DFT results

At the r²SCAN level, perovskite MgGeO3 (space group Pnma) shows a Hill-averaged shear modulus GH of 128.2 GPa, an aggregate Young's modulus Y (VRH) of 321.3 GPa, a Poisson's ratio (Voigt–Reuss–Hill average) of 0.253, a longitudinal sound velocity vl (polycrystalline) of 8.593 km/s and a S-wave velocity of the polycrystalline material of 4.943 km/s. Experiment gives MgGeO3 (ilmenite structure, R-3) a longitudinal speed of sound of 7.97 km/s (polycrystal) and a transverse speed of sound of 4.21 km/s (polycrystal).